- CoPdNi3 [R3m], (11-20) surface, 7.6 Å film: BEEF-vdW density of states N(E) averaged over approximately EF ± 0.2 eV 1.375 states/eV per atom, near-EF spin polarization -77.50 %, largest local magnetic moment (spin contribution) 1.917 μB
- RuP3 [P-1], Te substituting for P (site 4 of 6), 1 in 36: vdW-DF2 (remark: doubtful: it includes the strain energy of another functional's geometry) substitutional energy 2.92 eV
- hexagonal Y2Ni2Te [P-6m2], (11-20) face, 4.0 Å film: r2SCAN+rVV10 E_surf 1.32 J m⁻²
- tetragonal W3B2 [P4/mbm], carbon substitutional on boron (CB), 1 in 12: DFT-r2SCAN substitutional energy 2.35 eV
- Pt5S2Se6Te2 [P1], Bi substituting for Te (site 1 of 2), 1 in 4: r2SCAN+D3(BJ) substitutional energy 0.17 eV
- orthorhombic CuTiGe [Pnma], (010) face, 5.7 Å film: DFT-PBEsol E_surf 2.03 J m⁻²
- tetragonal TaAuAl [P4/nmm], (001) face, 8.7 Å film: DFT-PBEsol density of states N(E) averaged over approximately EF ± 0.2 eV 0.431 states/eV per atom
- Mg2B [C2/m], (100) surface, 10.8 Å film: DFT (LDA) (remark: doubtful: it includes the strain energy of another functional's geometry) E_surf 1.35 J m⁻²
- tetragonal LaAg2Al2 [I4/mmm], zinc substitutional on silver (ZnAg), 1 in 10: DFT-r2SCAN density of states N(E) averaged over approximately EF ± 0.4 eV 0.542 states/eV per atom
- orthorhombic ScAsSe [Pnma], (001) face, 18.1 Å film: TASK EA 4.23 eV
- rhombohedral GaAl4N2As3 [R3m], (11-20) face, 7.3 Å film: vdW-DF3-opt2 (remark: doubtful: the cells may differ in a second way, such as a distortion that only some of them made, so their differences needn't come from the stated change) computed Eg^dir 1.347 eV
- tetragonal Ti5In2Sn [I4/mmm], (100) face, 10.3 Å film: DFT-HSE06 (remark: doubtful: it includes the strain energy of another functional's geometry) E_surf 1.60 J m⁻²
- Lu2Ge2O7 [C2/m], neutral Ge vacancy, 33-atom cell: DFT-PBEsol total magnetization of the cell 4 μB, largest local magnetic moment (spin contribution) 0.972 μB
- tetragonal Sc5GeTe4 [I4/m]: DFT-HSE06 computed energy gap 0.00 eV
- NbCu2 [P63/mmc]: PET-MAD-S 1.6 (machine-learned potential) stiffness matrix element C44 71.38 GPa, VRH Poisson's ratio 0.325, polycrystalline longitudinal elastic wave velocity vl 5.655 km s⁻¹, transverse wave speed cT in a polycrystalline solid 2.878 km s⁻¹, θD from the mean sound velocity 402.2 K
- tetragonal Cs2AgF4 [I4/mmm], (001) face, 14.4 Å film: DFT-r2SCAN mean nearest-neighbour (NN) spacing 2.434 Å, film thickness (nucleus to nucleus) 11.65 Å, min. internuclear distance 2.169 Å